NbWS3Te in Pm (-0.5% biaxial strain in the (001) plane) was studied in PBE+D3(BJ), where its maximum distance from Nb to its first-shell neighbors equals 2.482 Å and its perpendicular strain ε⊥ along the (001) normal equals 0.167 %.

InP in P6_3/mmc, #194 was studied in PET-MAD-S 1.6 (machine-learned potential), where its relative energy vs. the sphalerite-type polymorph equals 363.7 meV per atom.